r2SCAN meta-GGA gives PbZn3S4 [#160] (same cell size and shape as PbCd3S4) a computed lowest direct bandgap of 1.375 eV.